- Y3AsO7 (space group Cmcm): r²SCAN electrons per atom (filled shells, O 2p) 4.9, band centre from the valence band top (filled shells, O 2p) -2.18 eV
- Ni5Ge3 (space group Cmmm, #65): r²SCAN formation energy -0.18 eV/atom
- HfV2H4 (space group I41/a): r²SCAN field gradient Vzz (Hf) 1.76 ×10²¹ V/m², field gradient's asymmetry (Hf) 0.00, quadrupole coupling size (Hf) 144 MHz, highest NQR line (Hf) 30.8 MHz, field gradient Vzz (V) -5.87 ×10²¹ V/m², field gradient's asymmetry (V) 0.19
- Nb4Ru5Ir (space group P-1): r²SCAN volume 15.4 Å³/atom
- Rb5CsBr6 (space group C2/m, #12): r²SCAN+rVV10 shear modulus 7.0 GPa, Young's modulus 18.3 GPa, Poisson ratio 0.30, density 3.49 g/cm³, hydrostatic bulk modulus 15.3 GPa, universal anisotropy index 4.3
- Cs3LaBi2S6 (space group C2/m): r²SCAN+rVV10 mean Bader charge (Cs) 0.79 e, mean Bader charge (La) 1.92 e, mean Bader charge (Bi) 1.38 e, mean Bader charge (S) -1.17 e
- LaScS2 (space group R-3m): r²SCAN resistivity times mean free path along worst axis 14.2 ×10⁻¹⁶ Ω m²
- ordered RbTe0.5S1.5 (space group P2_1/c, #14): r²SCAN+rVV10 energy above hull 11 meV/atom, cohesive energy 3.10 eV/atom, density 3.13 g/cm³, formation energy with spin-orbit coupling -0.866 eV/atom
- Zn2Ag5 (space group C2/c, #15): r²SCAN computed band gap 0.00 eV
- ZrHf2Si2 (space group P4/mbm, #127): r²SCAN shear modulus 99.3 GPa, Young's modulus 242 GPa, Poisson ratio 0.22, density 9.21 g/cm³, hydrostatic bulk modulus 143 GPa, universal anisotropy index 0.36
- C15H10BrClO3 (space group P-1, #2): r²SCAN+rVV10 hole mass (at 12° from [1−11]) 4.8 m_e, hole mass (at 3° from a) 7.7 m_e
- CaLaCuAl7 (space group P4mm): r²SCAN colour CIELAB (L*) 83, colour CIELAB (a*) 0.00, colour CIELAB (b*) 0.00, colour CIELAB (C*) 0.00
- HgCuF3 (space group P-1, #2): r²SCAN volume 15.8 Å³/atom
- Tl6Hg2SeS2 (space group C2/m, #12): r²SCAN+rVV10 mean Bader basin volume (Hg) 32.0 Å³, mean Bader basin volume (Tl) 31.2 Å³, mean Bader basin volume (Se) 32.0 Å³, mean Bader basin volume (S) 27.5 Å³
- Sc6PdAs2S3 (space group C2/m): r²SCAN interband ε2 (3 eV) 7.1, interband ε2 (5 eV) 8.5
- AgYO2 (space group P6_3/mmc, #194): r²SCAN quadrupole coupling size (O) 3.83 MHz, highest NQR line (O) 1.15 MHz
- AuU(PO4)2 (space group C2/m): r²SCAN+U volume 17.9 Å³/atom
- Ag4CaP2 (space group R-3m, #166): r²SCAN shear modulus 23.0 GPa, Young's modulus 62.7 GPa, Poisson ratio 0.36, density 6.73 g/cm³, hydrostatic bulk modulus 73.5 GPa, universal anisotropy index 2.3
- Sr2LaOsO6 (space group P21/c): r²SCAN mean Bader basin volume (Sr) 16.9 Å³, mean Bader basin volume (La) 18.0 Å³, mean Bader basin volume (Os) 10.8 Å³, mean Bader basin volume (O) 14.2 Å³
- ordered Cs0.75Rb0.25O2 (space group I-42m, #121): r²SCAN+rVV10 electron density of states mass 15 m_e, effective density of conduction states at 300 K 1.4e+21 per cm³, distance to the next conduction band of its spin 0.00 eV, hole mass 14 m_e, hole density of states mass 9.2 m_e, effective density of valence states at 300 K 7e+20 per cm³
- BiY2 (space group P4/nmm, #129): r²SCAN magnon bandwidth 1050 meV
- VAs2 (space group C2/m): r²SCAN elastic constant (C46) 12.1 GPa
- Cu2YSrO5 (space group P4/mmm, #123): r²SCAN shifted to the HSE06 gap refractive index at 589 nm (across c) 4.36, refractive index at 589 nm (along c) 6.20
- Co2Fe6N (space group I4/mmm, #139): r²SCAN states at the Fermi level 0.42 per eV per atom
- Al7YN8 (space group Cm, #8): r²SCAN gap slope with pressure 32.3 meV/GPa, computed gap slope with log volume -6.07 eV, hydrostatic bulk modulus 188 GPa
- Ce3LaK4S8 (space group R-3m, #166): r²SCAN+rVV10 shifted to the HSE06 gap onset of direct absorption at 1 per μm 3.02 eV, computed onset above band gap 0.03 eV, onset of direct absorption at 10 per μm 5.41 eV, direct absorption at 589 nm 0.00 per μm, efficiency of an ideal solar cell 0.5 μm thick by direct absorption 3.8 %
- C13H16N2O4 (space group P-1): r²SCAN+rVV10 nearest neighbours (H–N) 1.03 Å, nearest neighbours (C–H) 1.08 Å, nearest neighbours (C–O) 1.22 Å, nearest neighbours (N–N) 1.29 Å, nearest neighbours (C–N) 1.32 Å
- UCsBr5 (space group C2/c, #15): r²SCAN+U mean Bader basin volume (Cs) 42.3 Å³, mean Bader basin volume (U) 20.4 Å³, mean Bader basin volume (Br) 42.8 Å³
- Ti3LiO6 (space group Cm, #8): HSE06 computed band gap 1.28 eV
- Cu4YBa2O8 (space group Cmmm, #65): r²SCAN net magnetic moment 0.00 μB/atom
- Ta2HfScC4 (space group P2/m, #10): r²SCAN volume 11.7 Å³/atom
- NbBa3P3O (space group Pnma, #62): r²SCAN + spin-orbit coupling valence spin splitting 0.00 meV, valence spin splitting coefficient α 0.00 eV Å, conduction spin splitting 0.00 meV, conduction spin splitting coefficient α 0.00 eV Å